Relaxed structures from a DFT study of gaseous TiF4(NCMe); name: (acetonitrile)tetrafluorotitanium

They can include metastable forms and fragments. An ion may have rearranged or come apart. Learned potentials proposed many of the starting structures.

The anion of TiF3(NCMe) (2 C, 3 F, 3 H, 1 N and 1 Ti atoms, charge -1, singlet), relaxed in ωB97X-D3(BJ):
10
pbc="F F F"
Ti -0.691 -0.916 1.173
F -2.351 -0.873 0.29
F -1.106 -0.093 2.751
F -0.345 -2.711 1.166
C 0.699 0.998 -1.301
C 0.389 0.17 -0.092
N 1.124 -0.2 0.853
H 0.452 0.439 -2.208
H 1.755 1.29 -1.328
H 0.074 1.896 -1.304
